Simulation summary

SrCaTi2O6 (I-42m), (100) surface, 10.8 Å film
functional: PBE
electron affinity: 3.48 eV

ordered In₀.₆Al₀.₄As(112̄0) (#160), slab thickness = 4.2 Å
functional: r²SCAN
electron affinity: 3.53 eV

Li₂HOI(001) (#62), slab thickness = 6.6 Å
functional: PBE
electron affinity: 2.08 eV

2H-WTe2 (P63/mmc), sheet, 1 layer
functional: HSE06
electron affinity: 3.41 eV